Computed values

compound, case, method, remark, energy relative to the start at s = 0.27 Å [meV per 10-atom cell], energy relative to the start at s = 0.56 Å [meV per 10-atom cell], energy relative to the start at s = 0.88 Å [meV per 10-atom cell], energy relative to the start at s = 1.14 Å [meV per 10-atom cell], energy relative to the start at s = 1.38 Å [meV per 10-atom cell], energy relative to the start at s = 1.79 Å [meV per 10-atom cell]
a CuInP2S6-type monolayer of CuInP2S6, "uniform polarization reversal at fixed lattice, starting with the dipole pointing up, s is the path length over all atoms", r²SCAN+rVV10, not checked against measurements, 31.7, 102.3, 177.9, 223.8, 246.0, 230.2